First-principles data

r²SCAN+D3(BJ) run on monoclinic S3Se3Sn4Te2 (Pm), neutral Sn vacancy (next to 2 S and 4 Se), 24-atom cell finished: density of states within about 0.4 eV of the Fermi energy = 0.163 states/eV per atom
GGA-PBEsol run on monoclinic GeS2Sc4Sn (P2/m) finished: density of states within about 0.4 eV of the Fermi energy = 0.561 states/eV per atom
r²SCAN+D3(BJ)-ATM run on monoclinic iridium tin selenide IrSnSe4 (C2/m), Cl-for-Se substitution (next to 1 Ir and 2 Sn), 1 in 24 finished: density of states within about 0.4 eV of the Fermi energy = 0.539 states/eV per atom
OFR2 run on VRu4Si3 (P4/mmm), neutral Ru-on-V antisite, 32-atom cell finished: density of states within about 0.4 eV of the Fermi energy = 0.534 states/eV per atom, DOS spin polarization near EF = 42.85 %, M_tot per cell = 2.647 Bohr magnetons, maximum spin magnetic moment on a single atom = 1.090 Bohr magnetons